Calculated properties

compound  space group  functional  result
Zn<sub>2</sub>PdTa<sub>2</sub>Zr  I4mm  GGA-PBEsol  V/N 16.5 Å3/atom
Sr3Ti2SnO9  P-3m1  rigid-ion Morse (force field)  lowest zone-centre optic mode frequency (negative when imaginary) 115.9 cm⁻¹